Simulation summary

Ba2O8Ti3Y (space group P4/mmm) by DFT-r2SCAN (remark: the magnetic order is undecided) → highest magnetic moment on any atom 0.07 μ_B, magnetization 0.02 T, abs(P(EF)) 4 %
Cs5Au6 (space group Cmmm) by DFT-r2SCAN → bulk modulus 18 GPa
LaSbS3 (space group P21/c), neutral S vacancy by r2SCAN+rVV10 → net moment change per monovacancy (ΔM_vac) 0.00 μ_B
Cl6PtTe2 (space group P-1) by HSE06 with spin-orbit coupling → ΔEg (smallest vertical gap minus band gap, HSE06 with SOC) 0.36 eV, SOC-induced band gap narrowing (HSE06) -0.01 eV
CeMnTeO6 (space group P-31c) by r2SCAN+U → formation energy per atom -2.26 eV/atom
stannite CdCu2SiTe4(103) slab (space group I-42m) by DFT-r2SCAN → surface energy 0.41 J m-2
Fe3Ni3Pt2 (space group Pmmm) by DFT-r2SCAN → net magnetic moment μ 1.57 μB per atom
PrTh (space group R-3m), (0001) surface by DFT-r2SCAN → surface energy 0.72 J m-2
As3Cd2SbSn2 (space group C2) by r2SCAN+rVV10 → formation energy per atom -0.14 eV/atom
Ruddlesden–Popper Ba3O7Zr2, Cu_i center by DFT-r2SCAN → binding energy of a single interstitial Cu atom -4.22 eV, excess volume of the cell with one added Cu atom over the pristine cell 13.7 Å^3, ΔM_tot of the cell on adding one Cu atom 1 μ_B
AsLa3S6 (space group Cmc21) by DFT-r2SCAN → shear elastic modulus 19 GPa, Young's modulus E 49 GPa
Bi8Se3 (space group R-3m) by r2SCAN+D4 → average volume per atom 32.7 Å³/atom
AgInS4Zn2 (space group I-4) by DFT-HSE06 → computed lowest direct bandgap 2.10 eV, computed band gap with SOC 2.09 eV, density 4.51 g/cm3, energy relative to competing phases 13 meV per atom [measured: Ag0.5In0.5ZnS2 (alloy): optical gap 1.95 eV (solid solution of ZnS and AgInS2)]
Al4Ge2La2Pd (space group I4/mmm) by RPA on RPBE's orbitals, for r2SCAN's lowest face → E_surf (RPA) 1.07 J m-2
TiW3 (space group Fm-3m) by DFT-r2SCAN → bulk modulus 262 GPa
AgCF3O3Te (space group R-3) by r2SCAN+rVV10 → density 3.83 g/cm3, energy relative to competing phases 594 meV per atom, atomization energy per atom 3.71 eV/atom